Crystal & Symmetry & Case & Method & Remark & Result \\
\hline
In$_{4}$AlP$_{5}$ & R3m, no. 160 & uniaxially strained by -1% along [0001] & PET-OMat-S+D3(BJ) (machine-learned potential) & - & strain energy E$_{s}$ 0.898 meV per atom; applied uniaxial stress (σ > 0 for tension) -1.155 GPa \\
PbCdS$_{2}$ & R$\bar{3}$m, no. 166 & - & PBEsol & - & cell volume per atom 23 Å^3/atom \\
AlInO$_{3}$ & P6$_{3}$/mmc, no. 194 & using the ScInO$_{3}$ cell parameters & LDA & without LO-TO splitting & highest-frequency Γ mode without LO–TO splitting 613 cm^-1 \\
YTl$_{2}$GaSe$_{4}$ & P2/m, no. 10 & - & PBEsol & - & D$_{calc}$ 7.044 g/cm^3; average nearest-neighbor distance 2.825 Å; unit-cell parameter a 6.973 Å; unit cell dimension b 3.952 Å; cell parameter along the c axis 7.556 Å; angle β between the conventional lattice vectors a and c 90.00 deg \\